{"formula": "B1-phase GaN with Be occupying 16.7% and Hf occupying 16.7% of cation sites", "case": "fully relaxed Ga32Be8Hf8N48 supercell, one special quasi-random structure", "xc": "HSE06 on r2SCAN+rVV10 geometries", "remark": "this method missed its lab check", "theoretical band gap (counting any defect levels) [eV]": 3.23}
{"formula": "hafnium at the coincidence interface of copper (111) with silicon-terminated 3C-SiC(111)", "case": "one solute per 0.72 nm² of interface, lattice-matched at 13:9 surface cells with a 13.9° twist, mismatch strain of -1.4% and -1.4% taken up by SiC", "xc": "r2SCAN", "remark": "this method missed its lab check; an idealized interface, with no sites tried inside the SiC; the conductor would break within itself first; includes a transfer of charge that parted faces wouldn't have", "Rice-Wang change in the work of separation per solute atom (negative if embrittling) (solute on the SiC fracture surface) [eV]": 0.93, "change in the work of separation per area (solute on the SiC fracture surface) [J/m²]": 0.21}
{"formula": "OH-terminated α-cristobalite SiO2(101) with 4.9 OH nm⁻² as single silanols", "case": "reaction O-H* + POCl3 → O-POCl2* + HCl (first ligand exchange), periodic cell with a 1.63 nm² cross section", "xc": "transition-state theory on HSE06-D3(BJ)//r2SCAN+rVV10 with a CCSD(T) cluster correction", "remark": "r2SCAN+rVV10 missed its lab check on barriers", "log10 of the rate of crossing the barrier in s⁻¹ (from the gas at 1 Torr, per free site, 100 °C)": -13.9, "log10 of the rate of crossing the barrier in s⁻¹ (from the gas at 1 Torr, per free site, 200 °C)": -11.0, "log10 of the rate of crossing the barrier in s⁻¹ (from the gas at 1 Torr, per free site, 300 °C)": -9.1, "log10 of the rate of crossing the barrier in s⁻¹ (from the gas at 1 Torr, per free site, 400 °C)": -7.7, "log10 of the rate constant of crossing the barrier in s⁻¹ (from the adsorbed state, 100 °C)": -11.2, "log10 of the rate constant of crossing the barrier in s⁻¹ (from the adsorbed state, 200 °C)": -6.4}
{"formula": "a-GaZnO (Ga:Zn = 2:1)", "case": "Ga atom (bonded to 4 O; 3.33 Å from the defect) at interstitial H (charge -1; as H on metal; nearest metals Ga at 1.6 Å, Zn at 2.5 Å, Zn at 3.0 Å, Zn at 3.1 Å and Zn at 3.2 Å)", "xc": "r2SCAN", "remark": "such values missed their lab check; a learned potential made the glass; usually not the lowest form at this charge", "quadrupole coupling C_Q of ⁷¹Ga [MHz]": -14.9, "field-gradient asymmetry η": 0.57}
{"formula": "individual Hf atom on an uncovered AlN(10-10) substrate", "xc": "rev-vdW-DF2", "remark": "the same calculation in r2SCAN+rVV10 missed its lab check on barriers; the adatom is metastable, as it's lower once it enters or rearranges the surface", "hopping diffusion barrier in the easiest direction [eV]": 1.084, "hopping diffusion barrier in the second easiest direction [eV]": 3.220}
{"formula": "a-GaZnO (Ga:Zn = 1:1)", "case": "Ga atom (bonded to 4 O; 3.41 Å from the defect) at interstitial H (charge -1; as H on metal; nearest metals Zn at 1.6 Å, Zn at 1.6 Å, Ga at 2.7 Å, Ga at 3.0 Å and Ga at 3.4 Å)", "xc": "r2SCAN", "remark": "such values missed their lab check; a learned potential made the glass; usually not the lowest form at this charge; includes a lasting rearrangement of the glass; the sign means little, as η is near 1", "quadrupole coupling C_Q of ⁷¹Ga [MHz]": -5.6, "field-gradient asymmetry η": 0.95}
{"formula": "aqueous-phase H2SO5 oxidation of the Si-H bond in SiH3-H", "case": "extra explicit H2O: 3, etchant: 1 M and preassociated, oxidation: single-step", "xc": "ωB97M-V/SMD//B3LYP-D4", "remark": "this method missed its lab check; B3LYP-D4 and ωB97M-V disagree, so the saddle may be misplaced; probably too high, as this functional overestimates saddles with a long O-O bond", "Gibbs energy barrier at 25 °C (largest rise from the reactants or any minimum reached first) [kJ/mol]": 154.0, "log10 of the Eyring rate per bond in s⁻¹ (25 °C, 1 mol/L of preassociated etchant)": -14.2}
{"formula": "α-Al2O3", "sg": "R-3c", "case": "C on Al's site next to a vacancy of Al, charge +2, spin 2, about C1 symmetry, nucleus: O with 4 Al at 1.87 to 1.99 Å, 9.97 Å from the atom with the most spin", "xc": "r2SCAN on HSE06 geometries", "remark": "the ground state is unsure; in a test radical the isotropic part was over 25% off the all-electron value", "isotropic ¹⁷O hyperfine coupling a [MHz]": -7.62, "axial ¹⁷O hyperfine coupling b (A∥ = a + 2b) [MHz]": -6.08}
{"formula": "the reaction SiHF2* → SiHF* + F* on Si/Ti-terminated Ti5Si3(0001)", "xc": "rev-vdW-DF2", "remark": "this method missed its lab check; the program warned about an electronic state; the barrier may be too low, as DFT didn't follow the whole path", "activation barrier from the adsorbed reactant [eV]": 0.41}
{"formula": "wurtzite GaN with Ca on 8.33% of the cation sites and Ti on 8.33% of the cation sites", "case": "(0001) film at 0% biaxial strain, one quasi-random Ga40Ca4Ti4N48 cell, single domain", "xc": "r2SCAN", "remark": "not checked against measurements", "piezoelectric constant e33 [C/m²]": 1.09, "piezoelectric constant e31 [C/m²]": -0.31, "piezoelectric constant e15 [C/m²]": -0.27, "piezoelectric constant e31,f of a clamped film [C/m²]": -0.68}
{"formula": "wurtzite zinc oxide", "sg": "P63mc", "case": "complex formed by a Cu dopant on a Zn site and an Al dopant on a Zn site, net charge 0 e", "xc": "r2SCAN", "remark": "such values missed their lab check, which had only other elements", "initial-state Zn 2p binding-energy shift from the perfect crystal (one atom 4.3 Å from the defect's centre) [eV]": 0.24, "initial-state Zn 2p binding-energy shift from the perfect crystal (mean over 2 atoms 4.4 Å from the defect's centre) [eV]": 0.23, "initial-state Zn 2p binding-energy shift from the perfect crystal (one atom 4.7 Å from the defect's centre) [eV]": -0.08}
{"formula": "bare β-Ga2O3(010)", "case": "ordered monolayer of the alcohol C18H38O (R-OH → RO* + H*, R = octadecyl, H* on a surface anion), 2.91 molecules per nm², 2 per cell", "xc": "rev-vdW-DF2", "remark": "this kind of calculation missed its lab check; such tilts were far too large", "mean tilt of the tails from the surface normal [degrees]": 58.5}
{"formula": "bare Mo(110)", "case": "C atom (in C14H20HfO; bonded to H, 2 C and Hf, and to Mo of the surface) of reacted Hf(MeCp)2Me(OMe) (rearranged), coverage 0.65 per nm²", "xc": "RPBE ΔSCF on r2SCAN+rVV10 geometries", "remark": "not checked against measurements; other products may be lower", "core-level C 1s binding-energy shift (relative to C bonded to H, 2 C and Hf in gaseous Hf(MeCp)2Me(OMe), a mean over 4 such atoms, after adding the adsorbate-free surface's work function) [eV]": -0.77}
{"formula": "HZO (HfZrO4)", "sg": "Pc", "case": "complex formed by a W dopant on a Hf site and a Si dopant on a Hf site, polar orthorhombic phase, Hf and Zr in alternate (001) planes, charge +1, spin 1/2, about C1 symmetry, nucleus: Hf with 7 O at 2.02 to 2.29 Å, 3.75 Å from the atom with the most spin", "xc": "PBEsol on HSE06 geometries", "net spin on the atom (in its Voronoi cell) [electrons]": 0.005}
{"formula": "fluorinated anatase TiO2(101) surface bearing 10.3 F per nm²", "case": "reaction Ti(Me2amd)2* + F* + H(Me2amd)(g) → Ti(Me2amd)3* + HF(g) (Me2amd = N,N'-dimethylacetamidinate) at a top Ti atom (originally bonded to 4 O and 2 F), lateral cell area of 1.16 nm²", "xc": "r2SCAN+rVV10", "remark": "not checked against measurements; a state may be metastable; crowded by its periodic images", "reaction energy of the ligand's uptake [eV]": 1.44}
{"formula": "monoclinic hafnia", "case": "complex formed by an O vacancy defect and a Ca dopant on a Hf site, charge -2, on the O site with 3 Hf at 2.04 to 2.14 Å, atom: O with 2 Hf at 1.96 to 2.05 Å and 1 Ca at 2.20 Å, 2.2 Å from the defect", "xc": "PBEsol ΔSCF on r2SCAN geometries", "remark": "such values missed their lab check", "core-level O 1s binding-energy shift (relative to the same site in the perfect crystal) [eV]": -1.02, "core-level O 1s binding-energy shift (relative to the mean over O's sites in the perfect crystal) [eV]": -1.26}
{"formula": "boron arsenide (BAs)", "sg": "F-43m", "case": "germanium on the arsenic sublattice at the B-core 30° Shockley partial dislocation, Burgers vector 1/6⟨112⟩, line along ⟨110⟩, glide plane (111), core structure: glide set, with its core atoms paired along the line, one defect per 13.5 Å of line", "xc": "r2SCAN", "remark": "not checked against measurements; includes the potential of a charged line, which depends on the cell", "transition level above the bulk valence band (0/-1, at the core) [eV]": 0.22}
{"formula": "iron on the gallium site with added hydrogen near the interface of a-HfO2 on a-InGaZnO4", "case": "2.9 Å into the a-InGaZnO4 from interface 1", "xc": "r2SCAN", "remark": "one site in one model; not checked against measurements", "binding energy (positive if bound) relative to interstitial H 5.8 Å into the amorphous InGaZnO4 (Fermi level at the VBM of amorphous InGaZnO4) [eV]": -0.66, "binding energy (positive if bound) relative to interstitial H 5.8 Å into the amorphous InGaZnO4 (Fermi level at mid-gap of amorphous InGaZnO4) [eV]": -0.45, "binding energy (positive if bound) relative to interstitial H 5.8 Å into the amorphous InGaZnO4 (Fermi level at the CBM of amorphous InGaZnO4) [eV]": -0.17}
{"formula": "clean Cu2O(111)", "case": "C atom (bonded to O and 2 C, and to O of the surface) of intact adsorbed hexafluoroacetylacetone (enol), surface coverage 0.81 nm⁻²", "xc": "PBEsol ΔSCF on r2SCAN+rVV10 geometries", "remark": "its lab check passed, but had no case like this; another termination may be more stable; the surface is metastable, as it has a lower form; includes a rearrangement of the slab; at best metastable, as a reacted form is lower; less sure, as electrons probably drifted into a level that the hole pulls down", "core-level C 1s binding energy (from the vacuum level of the adsorbate-free surface, calibrated to one measured line) [eV]": 293.31}
{"formula": "amorphous 1:1:4 indium-gallium-zinc oxide", "case": "O atom (of a hydroxyl; neighbours Zn at 2.03 Å (which has 4 O), Zn at 2.12 Å (5 O), In at 2.14 Å (5 O); H at 0.995 Å; 1.0 Å from the defect) at interstitial H (charge +1; as a hydroxyl; nearest metals Zn at 2.4 Å, Zn at 2.4 Å, Zn at 2.4 Å, Zn at 2.6 Å and In at 2.7 Å)", "xc": "r2SCAN with half a core hole", "remark": "such values missed their lab check; a learned potential made the glass; includes a lasting rearrangement of the glass", "shift of the onset of the O K-edge absorption (relative to the same atom without the defect) [eV]": 1.53, "shift of the centroid of the O K-edge absorption (relative to the same atom without the defect) [eV]": 1.65}
{"formula": "MnCl2(10-14) facet", "case": "reaction Mn* + 2 Cl* + 2 CNCH3(g) → Mn vacancy + MnCl2(CNCH3)2(g) at a top Mn atom (originally bonded to 5 Cl), lateral cell area of 1.58 nm²", "xc": "HSE06-D3(BJ)//r2SCAN+rVV10", "remark": "not checked against measurements", "overall reaction energy per atom removed [eV]": 1.28}
{"formula": "aqueous cleavage of the Si-Si bond of SiF3-SiH2CH3 (a cluster model of carbon-doped silicon) by HF", "case": "associative attack at 1 molar etchant, with 3 more water molecules included explicitly", "xc": "r2SCAN-D4/SMD//B3LYP-D4", "remark": "this method missed its lab check", "Gibbs energy barrier at 25 °C (largest rise from the reactants or any minimum reached first) [kJ/mol]": 102.7, "log10 of the Eyring rate per bond in s⁻¹ (25 °C, 1 mol/L of etchant)": -5.2}
{"formula": "hcp Ru(0001) / AlNi-terminated Cmmm Ni5Al3(001) junction", "case": "from bottom to top, interface supercell of 15:4 surface cells, strain no more than 2.7%, close-packed rows 14° off those of the crystal before", "xc": "r2SCAN", "remark": "an idealized interface", "interlayer spacing (between the lower Ru and the upper Ni5Al3) [Å]": 2.18, "shortest Ru-Al distance (between the lower Ru and the upper Ni5Al3) [Å]": 2.42, "shortest Ru-Ni distance (between the lower Ru and the upper Ni5Al3) [Å]": 2.46}
{"formula": "an O vacancy near the interface of Al2O3 on In0.5Ga0.5As(110)", "case": "0.3 Å into the amorphous Al2O3 from interface 1, the upper (110) face of In0.5Ga0.5As against Al2O3, at a site bonded to 2 Al + 1 Ga, Fermi level at the VBM of In0.5Ga0.5As, against O2 molecules", "xc": "r2SCAN", "remark": "one site in one model; includes a wider rearrangement of the stack; not converged with the cell's size; not checked against measurements", "formation energy (charge 0) [eV]": 3.96}